Computed values

- delafossite CuAlO2 (R-3m), Se substituting for Al, 1 in 7: AM05 total spin moment m<sub>s</sub> of the cell 1 μB, largest atomic spin magnetic moment 0.502 μB
- HfCoGe<sub>2</sub> (P4/nmm), (101)-oriented surface, t<sub>film</sub> = 10.4 Å: r2SCAN+rVV10 work function Φ 4.9 eV
- VSn<sub>2</sub>, slab cut parallel to the (0001) plane, ~7 Å thick: PBEsol lattice parameter a 5.216 angstrom, lattice constant b 9.034 angstrom, average nearest-neighbor distance 2.817 angstrom, separation of the outermost nuclei along the surface normal 5.166 angstrom
- Ti<sub>3</sub>In<sub>2</sub>Se<sub>6</sub> (C2/m), (010)-oriented surface, t<sub>film</sub> = 5.3 Å: PBEsol γ<sub>surf</sub> 0.7 J m⁻²
- NbCo<sub>7</sub> (Fm-3m), Ta replacing Nb, substituted fraction x = 1/4: PBEsol+DMFT long-time d-shell moment in the paramagnet (maximum over sites) 0.746 μB, largest instantaneous d-shell magnetic moment 1.735 μB
- AuTeSe (P2/c): PBEsol near-Fermi-level density of states (DOS, window half-width ≈ 0.4 eV) 0.382 states/eV per atom
- Co<sub>2</sub>Pt<sub>2</sub>NiAl (C2/m), (010)-oriented surface, t<sub>film</sub> = 7.4 Å: r2SCAN+rVV10 near-Fermi-level density of states (DOS, window half-width ≈ 0.2 eV) 0.705 states/eV per atom, spin polarization near the Fermi level -50.74 %, largest atomic spin magnetic moment 2.087 μB
- MoCuAl<sub>4</sub> (P4/mmm), (101)-oriented surface, t<sub>film</sub> = 13.5 Å: r2SCAN average nearest-neighbor distance 2.432 angstrom
- Zn<sub>2</sub>CdS<sub>3</sub> (Cmc2<sub>1</sub>), (110)-oriented surface, t<sub>film</sub> = 11.7 Å: r2SCAN γ<sub>surf</sub> 0.5 J m⁻²
- Zr<sub>5</sub>TiN<sub>6</sub> (C2/m): r2SCAN lattice parameter a 5.552 angstrom, lattice constant b 9.625 angstrom, cell parameter along the c axis 5.563 angstrom
- GeO<sub>2</sub> (Pnma), (100)-oriented surface, t<sub>film</sub> = 7.2 Å: r2SCAN electron affinity χ 4.1 eV
- BaPbHgO<sub>2</sub>Br<sub>2</sub> (Cm), Li replacing Hg, substituted fraction x = 1/4: PBEsol (remark: doubtful: the moment doesn't fit the electron count, so bands are partly filled on this k-mesh) total spin moment m<sub>s</sub> of the cell 0.786 μB, largest atomic spin magnetic moment 0.123 μB
- Y<sub>2</sub>InN (Cmcm), (110)-oriented surface, t<sub>film</sub> = 10.3 Å: PET-MAD-S 1.6 (machine-learned potential) γ<sub>surf</sub> 1.4 J m⁻²
- Ga<sub>6</sub>P<sub>2</sub>As<sub>3</sub>Sb (Cm), (010)-oriented surface, t<sub>film</sub> = 6.0 Å: HSE06 γ<sub>surf</sub> 0.6 J m⁻²
- GeSi3C (R-3m), neutral Ge-on-Si antisite (site 1 of 3), 40-atom cell, from the pure elements: r2SCAN energy of formation 0.2 eV
- YMoO<sub>3</sub> (Pnma), (100)-oriented surface, t<sub>film</sub> = 11.8 Å: HSE12s (remark: not the ground state) computed band-gap energy 1.2 eV
- CoAlSi (P2<sub>1</sub>/m): SOGGA11 near-Fermi-level density of states (DOS, window half-width ≈ 0.4 eV) 0.459 states/eV per atom
- ZrTaC (C2/m), (110)-oriented surface, t<sub>film</sub> = 12.1 Å: SG4 work function Φ 2.9 eV
- Bi3SbS2Te4 (Pm), sheet, 2 layers: r2SCAN+D3(BJ) (remark: doubtful) electron affinity χ 4.4 eV
- ScCu6O8 (Fm-3m), neutral Sc vacancy, 60-atom cell: r2SCAN near-Fermi-level density of states (DOS, window half-width ≈ 0.4 eV) 0.464 states/eV per atom
- CuPS<sub>3</sub> (P4<sub>2</sub>/mnm), Se replacing S (2-fold site), substituted fraction x = 1/24: PBEsol ΔE<sub>sub</sub> 0.3 eV
- Ag<sub>3</sub>Al<sub>5</sub> (P2/m), neutral Ag-on-Al antisite (next to 4 Ag and 8 Al), 32-site supercell, μ_Ag at the Ag-rich limit: HSE06 (remark: doubtful: it includes the strain energy of another functional's geometry) energy of formation 0.0 eV
- YPd2Sn, (110) film, about 7 Å thick: TASK near-Fermi-level density of states (DOS, window half-width ≈ 0.2 eV) 0.342 states/eV per atom
- In3Al6B2C (C2/m): r2SCAN near-Fermi-level density of states (DOS, window half-width ≈ 0.4 eV) 0.308 states/eV per atom, shear modulus (VRH average) 32.22 GPa, VRH-averaged elastic modulus E 83.94 GPa, max. Γ phonon freq. (computed cell) 737.2 cm-1, ν<sub>VRH</sub> 0.302, polycrystalline longitudinal sound velocity 5.170 km s⁻¹